First-principles data

| Compound | Space group | Case | Theory | Work function [eV] |
|---|---|---|---|---|
| Pd4GeSi | Pnma | (001) surface | r2SCAN | 4.63 |
| Hf2Sb3Te | Pnnm | (210) surface | r2SCAN+rVV10 | 4.30 |